Computed values

compound; symmetry; method; remark; magnetic moment per atom [μ_B/atom]
MnFe2IrO6; Ibca; r2SCAN+U; -; 0.40
orthorhombic GaSiBO5; Pnma; r²SCAN; -; 0.00
orthorhombic LaYIrO5; Pmmn; r²SCAN; -; 0.05
GeV3OS4; C2/m; r2SCAN+rVV10; -; 0.00
orthorhombic Ba2AgAu6; Cmcm; r²SCAN; -; 0.00
Sr3VO5; C2/m; r2SCAN+U; -; 0.00
trigonal Cr2WO6; P321; r2SCAN+U; -; 0.67
monoclinic La3TiO6; P21/c; r2SCAN+U; the magnetic order is undecided; 0.10
GeSiSe4; P-42m; r2SCAN+rVV10; -; 0.00
trigonal V14Mo31N48; P-31m; r²SCAN; -; 0.00
monoclinic Mo2SiO7; C2; r2SCAN+rVV10; the magnetic order is undecided; 0.07
tetragonal BaTi18N18; P4/mmm; r²SCAN; -; 0.00